Q: What does r2SCAN+rVV10 with HSE06 band edges give for I41md NbP(101) on F-43m CdSe(110) (remark: this method failed a lab check: a barrier's change between two metals on one substrate)?
A: The Schottky barrier to the conduction band is -0.32 eV and the Schottky barrier to the valence band is 1.71 eV.

Q: What does DFT-r2SCAN give for the Ti2Pd3/Si (110) contact?
A: The areal energy density of the interface is 0.02 J/m2.

Q: What does DFT-r2SCAN give for the C49-TiSi2/GaAs (100) contact?
A: The areal energy density of the interface is 0.45 J/m2.

Task: estimate the r2SCAN+rVV10 result for the Bi (0001) (R-3m)/Mo2C (010) (Pbcn) interface.
Answer: work of separation 2.00 J/m2, shortest interatomic distance across the interface 2.47 Å and Φ(Bi) − Φ(Mo2C) -0.13 eV

Task: estimate the r2SCAN+rVV10 result for the Rh (110) (Fm-3m)/ZrGeTe4 (010) (Cmc21) interface.
Answer: shortest interatomic distance across the interface 2.49 Å and dipole-induced potential shift at the interface 0.28 eV

Task: estimate the r2SCAN+rVV10 with HSE06 band edges result for a Mo2GaC (0001) (P63/mmc) contact to Si3Ge (112) (P-4m2) [diamond structure (110)] (remark: this method failed a lab check: a barrier's change between two metals on one substrate).
Answer: Schottky barrier to the conduction band 0.28 eV and Schottky barrier to the valence band 0.54 eV

Q: What does r2SCAN+rVV10 give for the NdSF (001) (P4/nmm)/Cu2ZnSnSe4 (100) (I-4) interface?
A: The work of separation is 0.43 J/m2, the shortest interatomic distance across the interface is 3.13 Å and the dipole-induced potential shift at the interface is 0.60 eV.

Q: What does r2SCAN+rVV10 give for P42/mnm IrO2(100) on Pm-3m FeCo(110)?
A: The work of separation is 3.65 J/m2, the shortest interatomic distance across the interface is 1.87 Å and the Φ(IrO2) − Φ(FeCo) is 1.29 eV.